Calculations on the point defect Nb_Zn in ZnInGaO4 in R3m (ordered cell, q = +3, no phonon-electron scattering, n_def = 1e20 cm⁻³, isotropic average) with HSE06 (partly with r²SCAN force constants) + T-matrix and Boltzmann transport (remark: the same calculation in r2SCAN missed its lab check on dopants that give free carriers; the defect's scattering is probably a little low; the real, disordered material conducts heat much less well) yield a lattice thermal conductivity at 300 K (free paths limited by boundaries to 20 nm) of 4.75 W/(m K), a lattice thermal conductivity at 300 K (free paths limited by boundaries to 100 nm) of 7.55 W/(m K) and a lattice thermal conductivity at 300 K (free paths limited by boundaries to 1000 nm) of 12.0 W/(m K).

Calculations on interstitial Au in HfO2 in Pca21 (in the lowest form on its migration path) with r2SCAN (remark: a rival form or path lies close; not checked against measurements) yield a relaxation volume (charge +3, Fermi level at the valence band top) of 24.2 Å³ and a relaxation volume (charge +3, Fermi level at the conduction band bottom) of 29.5 Å³.

With r²SCAN with HSE06 band edges, we obtain for interstitial K in alpha-quartz SiO2 in P3221 (remark: a lower state may be missing; a further charge may be stable) a highest stable charge of 1 e and a lowest stable charge of 0.00 e.

Calculations on the gas-phase ion-pair formation e⁻ + InMe2(NH3) → InMe2⁻ + NH3⁺ + e⁻ with PBE0-D3(BJ)//ωB97X-D3(BJ) (remark: not checked against measurements) yield a thermochemical threshold energy at 0 K of 9.35 eV.

With ωB97M-V/SMD//B3LYP-D4, we obtain for the intermediate in the aqueous cleavage of the Si-Cl bond of Si(OSiH3)3-Cl (a cluster model of SiO2 with leftover Cl) by F⁻ (3 further explicit waters, etchant at 1 mol/L, associative path; at this point: adduct) a Si-Cl Wiberg bond order (bond to the leaving group) of 0.47, an intrinsic atomic orbital charge on the central Si of 1.82 e, an intrinsic atomic orbital charge on the leaving Cl of -0.60 e and a Si-F Wiberg bond order (new bond) of 0.47.

With r²SCAN + T-matrix and Boltzmann transport, we obtain for Cd on Zn's site in wurtzite ZnO in P63mc (neutral, 1e20 defects/cm³, averaged over directions) (remark: this method missed its lab check) a lattice thermal conductivity at 300 K (free paths limited by boundaries to 20 nm) of 9.69 W/(m K), a lattice thermal conductivity at 300 K (free paths limited by boundaries to 100 nm) of 17.2 W/(m K) and a lattice thermal conductivity at 300 K (free paths limited by boundaries to 1000 nm) of 25.5 W/(m K).

With r²SCAN+rVV10, we obtain for the band of the rock of CH3 bonded to N (mixed with the bend of OH bonded to two Al; the 2nd highest in wavenumber of 3 such; 2 modes per cell) at the reacting site after the step O-H* + SiMe2(NMe2)2 → O-SiMe2(NMe2)* + HNMe2 on hydroxylated α-Al2O3(0001) with a bridging OH density of 15.3 nm⁻² (in-plane cell area of 1.4 nm²) (remark: the product may have lower forms) a share of the named motion in the band of 54 %.

Calculations on the point defect Zn_Y in Y3Al5O12 garnet (chemical potentials referenced to the elemental phases) with r²SCAN with HSE06 band edges (remark: not checked against measurements) yield a formation energy with Fermi level in mid gap of 7.14 eV and a most stable charge with Fermi level in mid gap of -1 e.

With r²SCAN+rVV10, we obtain for wurtzite GaN alloyed with Gd at 33.3% of the cation sites ((0001) film, in-plane biaxial strain +1%, a single quasi-random Ga32Gd16N48 configuration) a density of 6.911 g/cm³, an effective polar phonon frequency (perpendicular to c) of 462 cm-1 and an effective polar phonon frequency (along c) of 382 cm-1.

With ωB97M-V/C-PCM//B3LYP-D4, we obtain for the wet-chemical oxidation of the Ge-Ge bond in a Ge(GeH3)3-GeH3 cluster representing germanium by aqueous HO2⁻ (3 additional explicit water molecules, 1 M etchant, stepwise oxidation) (remark: this method missed its lab check; ωB97M-V's barriers for Ge and SiGe are far above those from measured etch rates) a Gibbs energy barrier at 25 °C (largest rise from the reactants or any minimum reached first) of 101.7 kJ/mol and a log10 of the Eyring rate per bond in s⁻¹ (25 °C, 1 mol/L of etchant) of -5.0.

With rev-vdW-DF2, we obtain for a 5-atom Ru cluster on monolayer h-BN (unreacted with the surface) (remark: the same calculation in r2SCAN+rVV10 missed its lab check) an energy of the heaped or upright form less the flat-lying form of -2.21 eV.

With ωB97M-V//PBE0-D3(BJ), we obtain for gaseous BEt2 a ground-state spin multiplicity of 2.